DFT results

Ba2Cu3O2Se2 in I4/mmm, No. 139 by r2SCAN => plasma frequency 1.72 eV, Fermi-surface rms average of vF 2.92 ×10⁵ m/s, λ × ρ0 53.6 ×10⁻¹⁶ Ω m², ωp,min 0.16 eV, Drude plasma energy (maximum over directions) 2.10 eV, ρ0λ along the best axis 35.9 ×10⁻¹⁶ Ω m²
C10H10AgClN4O4S in P2_12_12, No. 18 by r2SCAN+rVV10 => conduction-band effective mass 6.00 m_e
Pd2RuTi3 in P4/mmm, No. 123 by r2SCAN => B0 176 GPa
GaMoTi2 in P4/mmm, No. 123 by r2SCAN => volume-normalized absorption cross section of a small nanosphere in water (400–700 nm) 9.6 μm²/μm³, volume-normalized absorption cross section of a small nanosphere in water (700–1350 nm) 4.1 μm²/μm³
Fe4LuO7Ra in P1, No. 1 by r2SCAN+U => me* at 4° from b 21 m_e, effective mass mn* for electrons 5° away from the a axis 38 m_e
LaO4SrV in I4mm, No. 107 by r2SCAN+U => basal-plane hole effective mass 25 m_e, hole eff. mass (c direction) 4.2 m_e
FrSeF6 in R-3m by r2SCAN => V/N 19.3 Å³/atom
Na2O19Os4Se4 in P-1, No. 2 by r2SCAN => E_above_hull 0.0 meV/atom, E_coh 4.50 eV per atom, volumetric mass density 6.21 g/cm^3, spin-orbit-corrected formation energy per atom -1.101 eV per atom